Calculated properties

crystal; space group; method; remark; formation energy [eV per atom]
trigonal VSnSe4; P-3m1; SevenNet-0 (machine-learned potential); doubtful: it includes the strain energy of another functional's geometry; -0.44
orthorhombic Pb3HfF10; Pmmm; PET-MAD-S 1.6 (machine-learned potential); -; -3.06
orthorhombic Pb2ZrSnO6; Pmm2; r²SCAN; doubtful: it includes the strain energy of another functional's geometry; -2.22
hexagonal WMoNi6; P-6m2; GGA-PBEsol; -; -0.06
trigonal HgZnO2; P3m1; r²SCAN; doubtful: it includes the strain energy of another functional's geometry; -0.88
trigonal Sn2Si3C4Ge; P3m1; LAK; doubtful: it includes the strain energy of another functional's geometry; 0.25
ZrIr3Si3Ge; Pm; GGA-PBE; -; -0.53
rhombohedral Y3AlN4; R-3m; LDA; doubtful: it includes the strain energy of another functional's geometry; -2.06